DFT results

| Crystal | Space group | System | Theory | Remark | Maximum zone-center phonon frequency (no LO-TO splitting) [cm-1] |
|---|---|---|---|---|---|
| Ta3V8W | R3m | - | PET-OMat-S (machine-learned potential) | without LO-TO splitting | 382 |
| AlInO3 | P6_3/mmc | biaxially strained by -1% in the (10-10) plane | DFT (r2SCAN) | without LO-TO splitting | 807 |
| Cd5Mg3O8 | Pm | - | SevenNet-0 (machine-learned potential) | without LO-TO splitting | 538 |
| Mn2NCl | P-4m2 | - | MACE-MPA-0 (machine-learned potential) | without LO-TO splitting | 559 |
| CdRb4AsP | R3m | - | PET-OMat-S+D3(BJ) (machine-learned potential) | without LO-TO splitting | 323 |
| ZrSrO2Br2 | P4mm | - | PBE+D3(BJ) | without LO-TO splitting | 521 |
| fluorite-type nickel disilicide | - | under uniaxial strain of +1% in the [111] direction | DFT (LDA) | without LO-TO splitting | 343 |
| Al4P3As | P-4m2 | - | GFN1-xTB (tight binding) | without LO-TO splitting | 420 |